Computed values

| Formula | Case | Method | Remark | Result |
|---|---|---|---|---|
| a-Ga-Zn-O (cation ratio Ga:Zn = 1:5) | O atom (bonded to 4 Zn; 3.80 Å from the defect) at an O vacancy holding one H (charge -1; as H on metal; the missing O was bonded to 5 Zn; nearest metals Zn at 2.0 Å, Zn at 2.0 Å, Zn at 2.2 Å, Zn at 2.4 Å and Zn at 2.5 Å) | r2SCAN | such values missed their lab check; a learned potential made the glass; it may ionize in a larger cell; metals trap two of the electrons, and in HSE06 such forms are almost never as stable as charge +1 | oxygen-17 quadrupolar coupling C_Q -2.62 MHz; EFG asymmetry parameter η 0.40 |
| amorphous Ga-Zn oxide (Ga:Zn = 2:1) | O atom (bonded to 2 Ga and 2 Zn at 1.86 to 2.16 Å), defect-free, quenched sample 3 | r2SCAN with semicore states | such values missed their lab check; a learned potential made the glass | oxygen-17 quadrupolar coupling C_Q 2.95 MHz |
| a-Ga-Zn-O (cation ratio Ga:Zn = 1:2) | O atom (bonded to 1 Ga and 2 Zn; to 2 Ga and 1 Zn without the defect; 1.80 Å from the defect) at an O vacancy with one H 3.8 Å away (charge -1; as H on metal; the missing O was bonded to 2 Ga and 1 Zn; the metals nearest to the vacant site are Zn at 1.7 Å, Ga at 1.8 Å, Zn at 2.1 Å, Zn at 2.4 Å and Zn at 2.8 Å) | HSE06 on r2SCAN geometries | such values missed their lab check; a learned potential made the glass; metals trap two of the electrons, and in HSE06 such forms are almost never as stable as charge +1; the sign means little, as η is near 1 | oxygen-17 quadrupolar coupling C_Q 3.89 MHz |
| amorphous In-Ga oxide (In:Ga = 2:1) | O atom (bonded to 3 In at 2.08 to 2.20 Å), defect-free, quenched sample 6 | r2SCAN with semicore states | such values missed their lab check; a learned potential made the glass | oxygen-17 quadrupolar coupling C_Q 4.29 MHz |
| glassy In2O3 | O atom (bonded to 3 In; to 4 In without the defect; 3.06 Å from the defect) at an O vacancy holding one H (charge +1; as H on metal; the missing O was bonded to 4 In; nearest metals In at 2.0 Å, In at 2.3 Å, In at 2.4 Å, In at 2.8 Å and In at 4.0 Å) | HSE06 on r2SCAN geometries | such values missed their lab check; a learned potential made the glass | oxygen-17 quadrupolar coupling C_Q 5.41 MHz |
| a-In-Ga-O (cation ratio In:Ga = 3:1) | O atom (bonded to 1 In and 2 Ga at 1.84 to 2.15 Å), defect-free, quenched sample 5 | r2SCAN with semicore states | such values missed their lab check; a learned potential made the glass | oxygen-17 quadrupolar coupling C_Q 4.91 MHz |
| a-In-Ga-O (cation ratio In:Ga = 1:2) | O atom (bonded to 2 In and 1 Ga at 1.80 to 2.22 Å), defect-free, quenched sample 3 | LAK on r2SCAN geometries | such values missed their lab check; a learned potential made the glass; the sign means little, as η is near 1 | oxygen-17 quadrupolar coupling C_Q -3.58 MHz |
| a-Ga-Zn-O (cation ratio Ga:Zn = 1:1) | O atom (bonded to 3 Ga at 1.83 to 2.08 Å), defect-free, quenched sample 8 | LAK on r2SCAN geometries | such values missed their lab check; a learned potential made the glass | oxygen-17 quadrupolar coupling C_Q 4.07 MHz |
| non-crystalline In–Ga–Zn oxide with [In]:[Ga]:[Zn] = 2:1:3 | O atom (bonded to 2 In and 2 Zn at 1.91 to 2.25 Å), defect-free, quenched sample 3 | LAK on r2SCAN geometries | such values missed their lab check; a learned potential made the glass | oxygen-17 quadrupolar coupling C_Q -1.60 MHz |
| non-crystalline In–Ga–Zn oxide with [In]:[Ga]:[Zn] = 3:1:1 | O atom (bonded to 1 In, 1 Ga and 2 Zn; 3.91 Å from the defect) at an O vacancy holding one H (charge -1; as H on metal; the missing O was bonded to 2 In and 1 Ga; nearest metals In at 2.0 Å, Ga at 2.2 Å, In at 2.3 Å, In at 3.4 Å and Ga at 3.6 Å) | LAK on r2SCAN geometries | such values missed their lab check; a learned potential made the glass; metals trap two of the electrons, and in HSE06 such forms are almost never as stable as charge +1 | oxygen-17 quadrupolar coupling C_Q -2.05 MHz |
| a-In-Ga-O (cation ratio In:Ga = 1:5) | O atom (bonded to 3 Ga; 3.97 Å from the defect) at an O vacancy with two H 4.2 and 7.2 Å away (charge +2; as one H on metal and a hydroxyl; the missing O was bonded to 3 Ga; the metals nearest to the vacant site are Ga at 1.9 Å, Ga at 2.2 Å, Ga at 2.3 Å, Ga at 3.0 Å and Ga at 3.0 Å) | r2SCAN | such values missed their lab check; a learned potential made the glass | oxygen-17 quadrupolar coupling C_Q 3.22 MHz; EFG asymmetry parameter η 0.53 |
| non-crystalline In–Ga–Zn oxide with [In]:[Ga]:[Zn] = 1:2:1 | O atom (bonded to 1 In, 2 Ga and 1 Zn at 1.89 to 2.16 Å), defect-free, quenched sample 7 | r2SCAN with semicore states | such values missed their lab check; a learned potential made the glass | oxygen-17 quadrupolar coupling C_Q 2.33 MHz |